{"formula": "PbTaF7", "sg": "#11", "xc": "DFT-r2SCAN", "lead 6s occupation number per atom": 1.9, "band center ε_6s − E_VBM of occupied Pb states [eV]": -3.57, "lead 6p occupation number per atom": 0.6, "band center ε_6p − E_VBM of occupied Pb states [eV]": -3.38, "tantalum 5d occupation number per atom": 2.0, "band center ε_5d − E_VBM of occupied Ta states [eV]": -4.10}
{"formula": "FrKAu2", "sg": "#38", "xc": "DFT-r2SCAN", "potassium 3p occupation number per atom": 6.0, "band center ε_3p − E_VBM of occupied K states [eV]": -15.09, "gold 5d occupation number per atom": 9.9, "band center ε_5d − E_VBM of occupied Au states [eV]": -3.30}
{"formula": "ScPdAu", "sg": "Cmcm", "xc": "DFT-r2SCAN", "scandium 3d occupation number per atom": 1.8, "mean energy of the filled scandium 3d states measured from the Fermi level [eV]": -2.76, "palladium 4d occupation number per atom": 9.4, "mean energy of the filled palladium 4d states measured from the Fermi level [eV]": -2.83, "gold 5d occupation number per atom": 9.6, "mean energy of the filled gold 5d states measured from the Fermi level [eV]": -5.42}
{"formula": "Y3Rh2AuZn3", "sg": "#189", "xc": "DFT-r2SCAN", "yttrium 4d occupation number per atom": 2.2, "mean energy of the filled yttrium 4d states measured from the Fermi level [eV]": -2.44, "rhodium 4d occupation number per atom": 8.6, "mean energy of the filled rhodium 4d states measured from the Fermi level [eV]": -2.40, "gold 5d occupation number per atom": 9.7, "mean energy of the filled gold 5d states measured from the Fermi level [eV]": -5.24}
{"formula": "Cs2RbBi2Br9", "sg": "#150", "xc": "r2SCAN+rVV10", "cesium 5p occupation number per atom": 6.0, "band center ε_5p − E_VBM of occupied Cs states [eV]": -7.06, "rubidium 4p occupation number per atom": 6.0, "band center ε_4p − E_VBM of occupied Rb states [eV]": -9.92, "bismuth 6s occupation number per atom": 2.0, "band center ε_6s − E_VBM of occupied Bi states [eV]": -9.46}
{"formula": "Ba5In2Ga", "sg": "#55", "xc": "DFT-r2SCAN", "barium 5p occupation number per atom": 6.0, "mean energy of the filled barium 5p states measured from the Fermi level [eV]": -14.24, "indium 5s occupation number per atom": 1.7, "mean energy of the filled indium 5s states measured from the Fermi level [eV]": -4.88, "indium 5p occupation number per atom": 3.0, "mean energy of the filled indium 5p states measured from the Fermi level [eV]": -0.81}
{"formula": "SrNi2Al", "sg": "#194", "xc": "DFT-r2SCAN", "nickel 3d occupation number per atom": 9.0, "mean energy of the filled nickel 3d states measured from the Fermi level [eV]": -1.72, "aluminum 3p occupation number per atom": 2.7, "mean energy of the filled aluminum 3p states measured from the Fermi level [eV]": -2.68}
{"formula": "Cs8Bi2Te", "sg": "#71", "xc": "r2SCAN+rVV10", "tellurium 5s occupation number per atom": 1.9, "band center ε_5s − E_VBM of occupied Te states [eV]": -10.45, "tellurium 5p occupation number per atom": 5.3, "band center ε_5p − E_VBM of occupied Te states [eV]": -1.97}
{"formula": "Ca2(Se2O5)(SeO3)", "sg": "P-1", "xc": "DFT-r2SCAN", "selenium 4p occupation number per atom": 2.1, "band center ε_4p − E_VBM of occupied Se states [eV]": -4.70, "oxygen 2p occupation number per atom": 5.0, "band center ε_2p − E_VBM of occupied O states [eV]": -2.53}
{"formula": "La2O(CN2)2", "sg": "C2/c", "xc": "DFT-r2SCAN", "lanthanum 5d occupation number per atom": 1.2, "band center ε_5d − E_VBM of occupied La states [eV]": -2.98, "lanthanum 4f occupation number per atom": 0.2, "band center ε_4f − E_VBM of occupied La states [eV]": -1.80, "carbon 2p occupation number per atom": 1.9, "band center ε_2p − E_VBM of occupied C states [eV]": -4.74}
{"formula": "MgPt6Ga8", "sg": "#148", "xc": "DFT-r2SCAN", "platinum 5d occupation number per atom": 9.0, "mean energy of the filled platinum 5d states measured from the Fermi level [eV]": -3.94, "gallium 4s occupation number per atom": 1.1, "mean energy of the filled gallium 4s states measured from the Fermi level [eV]": -7.24, "gallium 4p occupation number per atom": 2.1, "mean energy of the filled gallium 4p states measured from the Fermi level [eV]": -4.22}
{"formula": "YPd15Bi4", "sg": "P4/mmm", "xc": "DFT-r2SCAN", "bismuth 6p occupation number per atom": 3.0, "mean energy of the filled bismuth 6p states measured from the Fermi level [eV]": -4.72}